{"compound": "Ta4MoRuC2N4", "space_group": "Cm", "method": "PET-OMAD-S (machine-learned potential)", "G_Hill [GPa]": 77.28, "Young's modulus (Voigt–Reuss–Hill average) [GPa]": 210.2, "ω_max(Γ) of the simulation cell [cm^-1]": 714.6, "alloy formation enthalpy from the Pm parent compounds Ta₂MoCN₂ and Ta₂RuCN₂ [meV/atom]": -1.075, "ν_VRH": 0.360, "polycrystalline longitudinal elastic wave velocity v_l [km s⁻¹]": 5.391}
{"compound": "AgCuF₆", "space_group": "#148", "system": "Au-for-Cu substitution (Au_{Cu}), 1 in 4", "method": "PBEsol", "remark": "doubtful: two programs disagree under PBEsol", "substitution energy E_sub [eV]": 0.8}
{"compound": "ordered Cd₀.₂₅Hg₀.₇₅Te (112̄0) surface", "space_group": "#160", "system": "4.6 Å film", "method": "LDA", "remark": "doubtful: it includes the strain energy of another functional's geometry", "surface energy per unit area [J m-2]": 0.3}
{"compound": "BiFeO₄ (110) surface", "space_group": "#109", "system": "4.8 Å film", "method": "PBEsol", "surface energy per unit area [J m-2]": 0.4}